DFT results

According to r²SCAN+rVV10, a film of hexagonal Mg (101̄1) on monoclinic HfS₃ (001) has a shortest interatomic distance across the interface of 2.45 angstrom and an interface dipole (ID) of -0.76 eV.